{"compound": "wurtzite GaN", "system": "complex formed by a substitutional Mn impurity at the Ga site and a Ga monovacancy, charge -3, spin 2, about Cs symmetry, nucleus: Ga with 4 N at 1.92 to 1.96 Å, 3.19 Å from the atom with the most spin, mean of 2 alike", "method": "DD-PBE0 on HSE06 geometries", "remark": "may be spin-contaminated; the isotropic part lacks core polarization", "isotropic ⁶⁹Ga hyperfine coupling a [MHz]": 9.59, "axial ⁶⁹Ga hyperfine coupling b (A∥ = a + 2b) [MHz]": 0.67}
{"compound": "4H-SiC", "space_group": "P63mc", "system": "Ga on Si's site next to Ga on Si's site, 4H polytype, charge -1, spin 1/2, on the hexagonal site of Si and the hexagonal site of Si, about Cs symmetry, nucleus: Ga with 4 C at 1.98 to 2.03 Å, part of the defect, 2.01 Å from the atom with the most spin, mean of 2 alike", "method": "r²SCAN on HSE06 geometries", "remark": "the isotropic part lacks core polarization; in a test radical the isotropic part was over 25% off the all-electron value", "isotropic ⁶⁹Ga hyperfine coupling a [MHz]": -99.1, "axial ⁶⁹Ga hyperfine coupling b (A∥ = a + 2b) [MHz]": 21.0}
{"compound": "ordered Hf₀.₅Zr₀.₅O₂", "space_group": "Pc, No. 7", "system": "complex formed by a substitutional Ga impurity at the Hf site and an O monovacancy, polar orthorhombic phase, Hf and Zr in alternate (001) planes, charge +2, spin 1/2, on the O site with 2 Hf and 1 Zr at a mean 2.11 Å, about C1 symmetry, nucleus: Ga with 5 O at 1.88 to 2.12 Å, part of the defect, 2.01 Å from the atom with the most spin", "method": "DD-PBE0 on HSE06 geometries", "remark": "the isotropic part lacks core polarization", "isotropic ⁶⁹Ga hyperfine coupling a [MHz]": -64.8, "axial ⁶⁹Ga hyperfine coupling b (A∥ = a + 2b) [MHz]": -0.95}
{"compound": "zinc-blende GaP", "system": "complex formed by a substitutional Si impurity at the Ga site and a P monovacancy, charge +1, spin 1/2, about Cs symmetry, nucleus: Ga with 4 P at 2.36 to 2.37 Å, 7.66 Å from the atom with the most spin, mean of 2 alike", "method": "PBEsol on HSE06 geometries", "remark": "this charge is never the stable one; the isotropic part lacks core polarization", "isotropic ⁶⁹Ga hyperfine coupling a [MHz]": 36.7, "axial ⁶⁹Ga hyperfine coupling b (A∥ = a + 2b) [MHz]": 2.57}
{"compound": "β-Ga2O3", "space_group": "C2/m", "system": "Mo on Ga's site, charge +1, spin 1, on the Ga site with 6 O at a mean 2.00 Å, about C1 symmetry, nucleus: Ga with 6 O at 1.92 to 2.12 Å, 3.12 Å from the atom with the most spin", "method": "PBEsol on HSE06 geometries", "remark": "the isotropic part lacks core polarization", "isotropic ⁶⁹Ga hyperfine coupling a [MHz]": 107, "axial ⁶⁹Ga hyperfine coupling b (A∥ = a + 2b) [MHz]": 1.51}
{"compound": "zinc-blende GaAs", "system": "substitutional Ag impurity at the Ga site, charge -1, spin 1/2, about C1 symmetry, nucleus: Ga with 4 As at 2.42 to 2.46 Å, 2.42 Å from the atom with the most spin", "method": "r²SCAN on HSE06 geometries", "remark": "sensitive to the k-mesh; the isotropic part lacks core polarization; in a test radical the isotropic part was over 25% off the all-electron value", "isotropic ⁶⁹Ga hyperfine coupling a [MHz]": -28.1, "axial ⁶⁹Ga hyperfine coupling b (A∥ = a + 2b) [MHz]": -0.85}
{"compound": "monoclinic ZrO₂", "system": "substitutional Ga impurity at the Zr site, charge 0, spin 1/2, about C1 symmetry, nucleus: Ga with 6 O at 1.91 to 2.16 Å, part of the defect, 2.16 Å from the atom with the most spin", "method": "DD-PBE0 on HSE06 geometries", "remark": "a lower, rearranged state exists; the isotropic part lacks core polarization", "isotropic ⁶⁹Ga hyperfine coupling a [MHz]": -40.7, "axial ⁶⁹Ga hyperfine coupling b (A∥ = a + 2b) [MHz]": -0.70}
{"compound": "wurtzite ZnO", "space_group": "P6₃mc, No. 186", "system": "complex formed by a substitutional Ga impurity at the Zn site and a substitutional N impurity at the O site, charge +1, spin 1/2, about Cs symmetry, nucleus: Ga with 3 O at 1.87 to 1.88 Å and 1 N at 1.89 Å, part of the defect, 1.89 Å from the atom with the most spin", "method": "HSE06", "remark": "the isotropic part lacks core polarization", "isotropic ⁶⁹Ga hyperfine coupling a [MHz]": -115, "axial ⁶⁹Ga hyperfine coupling b (A∥ = a + 2b) [MHz]": 2.34}